When hexagonal InZr3N2 (space group P63/mmc) is calculated with DFT-r2SCAN, the bulk modulus B0 is 169 GPa.
When Nb8PdGe2Sb4 (space group I-42m) is calculated with DFT-r2SCAN, the bulk modulus B0 is 160 GPa.
We ran r2SCAN+rVV10 on monoclinic PtGeSe4 (space group C2/m) and found that its bulk modulus B0 is 45 GPa.
We ran DFT-r2SCAN on Li3AsO4 (space group Pmn21) and found that its bulk modulus B0 is 71 GPa.